Calculated properties

## monoclinic CaAl4O7 (calcium aluminum oxide) [C2/c]
r2SCAN meta-GGA results
mean Bader basin volume (Ca): 12.2 Å³
mean Bader basin volume (Al): 3.5 Å³
mean Bader basin volume (O): 17.4 Å³

## orthorhombic Ta4V2Si5 (tantalum vanadium silicide) [Ibam]
r2SCAN meta-GGA results
mean Bader basin volume (Ta): 14.5 Å³
mean Bader basin volume (V): 10.2 Å³
mean Bader basin volume (Si): 16.1 Å³

## CrP2O6 [C2/c]
r2SCAN+U results
mean Bader basin volume (Cr): 10.8 Å³
mean Bader basin volume (P): 2.9 Å³
mean Bader basin volume (O): 16.0 Å³

## monoclinic Ba2PbUS6 (barium lead uranium sulfide) [C2/m]
r2SCAN+rVV10 results
mean Bader basin volume (Ba): 28.6 Å³
mean Bader basin volume (Pb): 22.6 Å³
mean Bader basin volume (U): 17.1 Å³
mean Bader basin volume (S): 30.8 Å³

## LiLu(CO3)2 [R-3]
r2SCAN meta-GGA results
mean Bader basin volume (Li): 3.3 Å³
mean Bader basin volume (Lu): 11.9 Å³
mean Bader basin volume (C): 3.0 Å³
mean Bader basin volume (O): 13.8 Å³

## CsSCN [Pnma]
r2SCAN+rVV10 results
mean Bader basin volume (Cs): 37.2 Å³
mean Bader basin volume (C): 11.1 Å³
mean Bader basin volume (N): 20.7 Å³
mean Bader basin volume (S): 32.8 Å³

## hexagonal La-Mg-Pd-In compound La3Mg3PdIn2 [P-62m]
r2SCAN meta-GGA results
mean Bader basin volume (La): 26.6 Å³
mean Bader basin volume (Mg): 10.7 Å³
mean Bader basin volume (Pd): 45.7 Å³
mean Bader basin volume (In): 44.1 Å³

## Pt6Zn5In [Immm]
r2SCAN meta-GGA results
mean Bader basin volume (Pt): 18.6 Å³
mean Bader basin volume (Zn): 10.3 Å³
mean Bader basin volume (In): 13.5 Å³

## monoclinic Sr-Ir-In compound Sr2IrIn2 [C2/m]
r2SCAN meta-GGA results
mean Bader basin volume (Sr): 21.5 Å³
mean Bader basin volume (Ir): 32.9 Å³
mean Bader basin volume (In): 34.4 Å³

## orthorhombic Sc-Cu-Zn compound Sc4Cu3Zn [Pmmm]
r2SCAN meta-GGA results
mean Bader basin volume (Sc): 11.8 Å³
mean Bader basin volume (Cu): 22.8 Å³
mean Bader basin volume (Zn): 23.2 Å³

## monoclinic C4H14Br4N2Pd [P2_1/c]
r2SCAN+rVV10 results
mean Bader basin volume (N): 12.6 Å³
mean Bader basin volume (H): 4.8 Å³
mean Bader basin volume (Pd): 17.8 Å³
mean Bader basin volume (C): 8.2 Å³
mean Bader basin volume (Br): 34.2 Å³

## Rb2LiNbSe4 [Fddd]
r2SCAN+rVV10 results
mean Bader basin volume (Rb): 30.5 Å³
mean Bader basin volume (Li): 3.5 Å³
mean Bader basin volume (Nb): 15.8 Å³
mean Bader basin volume (Se): 42.9 Å³

## cubic Ta8CN7 [Fm-3m]
r2SCAN meta-GGA results
mean Bader basin volume (Ta): 10.9 Å³
mean Bader basin volume (C): 10.5 Å³
mean Bader basin volume (N): 10.5 Å³

## monoclinic NaTiVF6 (sodium titanium vanadium fluoride) [C2/c]
r2SCAN+U results
mean Bader basin volume (Na): 8.4 Å³
mean Bader basin volume (Ti): 8.2 Å³
mean Bader basin volume (V): 10.8 Å³
mean Bader basin volume (F): 15.3 Å³

## orthorhombic Nb-Co-Ga compound NbCo6Ga5 [Cmmm]
r2SCAN meta-GGA results
mean Bader basin volume (Nb): 12.6 Å³
mean Bader basin volume (Co): 12.3 Å³
mean Bader basin volume (Ga): 12.0 Å³

## monoclinic RbLiV2O6 (rubidium lithium vanadium oxide) [C2/c]
r2SCAN meta-GGA results
mean Bader basin volume (Rb): 25.8 Å³
mean Bader basin volume (Li): 3.2 Å³
mean Bader basin volume (V): 7.8 Å³
mean Bader basin volume (O): 18.4 Å³